DFT results

When a surface Al atom (bonded to 5 O; 1.4 Å below the adsorbate-free surface's top heavy atom) beside intact adsorbed BBr3 on hydroxyl-terminated α-Al2O3(0001) at a bridging OH coverage of 15.3 nm⁻² (at a coverage of 0.73/nm²) is calculated with HSE06 ΔSCF on r²SCAN+rVV10 geometries (remark: its lab check passed, but had no case like this; a bond of the surface opens), the Al 2p3/2 CLS relative to the substrate component is 0.47 eV.

We ran RPBE ΔSCF on r²SCAN+rVV10 geometries on a surface Al atom (bonded to 6 Ru and 3 Al, and to F of the adsorbate; level with the adsorbate-free surface's top heavy atom) beside reacted ClF3 (split into Cl (on Al and Ru), F (on Al and Ru) and 2 × F (on Al)) on bare RuAl (110) substrate (at a coverage of 1.00/nm²) (remark: its lab check passed, but had no case like this; other products may be lower) and found that its Al 2p3/2 CLS relative to the substrate component is 0.64 eV.